Task: estimate the r²SCAN+rVV10 result for Fm-3m NaCl(100) on P4/nmm Ba2OTe(001).
Answer: work of separation 0.258 J m⁻², shortest film–substrate distance 3.27 Å and interface dipole (ID) -0.196 eV

Q: What does r²SCAN+rVV10 give for a film of hexagonal MoS2(0001) on trigonal HfSe2(0001)?
A: The work of separation is 0.281 J m⁻², the shortest film–substrate distance is 3.38 Å and the interface dipole (ID) is 0.0197 eV.

Q: What does r²SCAN+rVV10 give for a film of cubic NaCl(110) on orthorhombic CaBr2(110), lattice match 2?
A: The work of separation is 0.276 J m⁻², the shortest film–substrate distance is 2.74 Å and the interface dipole (ID) is -1.33 eV.

Q: What does r²SCAN+rVV10 with HSE06 band edges give for cubic GaN(100) contacted by cubic ScPd3(100), lattice match 2 (remark: this method failed a lab check: a barrier's change between two metals on one substrate)?
A: The Schottky barrier height for electrons is 1.16 eV and the Schottky barrier height for holes is 1.84 eV.

Task: estimate the HSE06 + spin-orbit coupling result for In0.25Al0.125Ga0.625N/AlN on Al0.1875Ga0.8125N(0001) (remark: this method failed a lab check: barrier for holes).
Answer: valence band offset ΔEv (positive if lower in AlN) 0.798 eV

Task: estimate the r²SCAN+rVV10 result for a film of orthorhombic MgTi2O5(110) on hexagonal ZnO(10-10).
Answer: work of separation 1.81 J m⁻², shortest film–substrate distance 2.02 Å and interface dipole (ID) -0.0686 eV

Q: What does r²SCAN+rVV10 give for a film of cubic CaO(100) on orthorhombic Bi2TeO6(010)?
A: The work of separation is 1.23 J m⁻², the shortest film–substrate distance is 2.24 Å and the interface dipole (ID) is -3.01 eV.

Task: estimate the DFT-r2SCAN result for Ti3P(130) surface (I-4).
Answer: E_vac − EF 3.39 eV

Task: estimate the r²SCAN+rVV10 with HSE06 band edges result for monoclinic MgWO4(010) contacted by fcc Al(111) (remark: this method failed a lab check: a barrier's change between two metals on one substrate).
Answer: Schottky barrier height for electrons 0.356 eV and Schottky barrier height for holes 4.46 eV

Task: estimate the r²SCAN+rVV10 with HSE06 band edges result for cubic KZnF3(100) on tetragonal BaHfN2(001), lattice match 2.
Answer: valence band offset ΔEv (positive if lower in BaHfN2) -3.76 eV and conduction band offset ΔEc (positive if lower in BaHfN2) 0.474 eV

Task: estimate the r²SCAN+rVV10 with HSE06 band edges result for W(110) in contact with In2O3(110) (bixbyite structure).
Answer: Schottky barrier height for electrons -0.391 eV

Task: estimate the r²SCAN+rVV10 result for a film of bcc Mo(100) on orthorhombic AlGaN2(010) [wurtzite (10-10)] (remark: this method failed a lab check: work of separation).
Answer: work of separation 2.95 J m⁻²

Q: What does r²SCAN+rVV10 give for a film of orthorhombic SrSn(111) on rhombohedral BaSnF6(11-20) (remark: this method failed a lab check: work of separation)?
A: The work of separation is 0.555 J m⁻².

Task: estimate the r²SCAN+rVV10 with HSE06 band edges result for cubic CdTe(100) on orthorhombic Ca2Ge(100).
Answer: valence band offset ΔEv (positive if lower in Ca2Ge) -0.961 eV and conduction band offset ΔEc (positive if lower in Ca2Ge) -0.365 eV

Q: What does DFT-HSE06 give for Ga7InHg4O16 (C2/m)?
A: The theoretical Eg is 2.09 eV.

Task: estimate the r²SCAN+rVV10 with HSE06 band edges result for cubic Xe(100) on cubic Ca3BiN(100).
Answer: valence band offset ΔEv (positive if lower in Ca3BiN) -6.24 eV and conduction band offset ΔEc (positive if lower in Ca3BiN) 0.0211 eV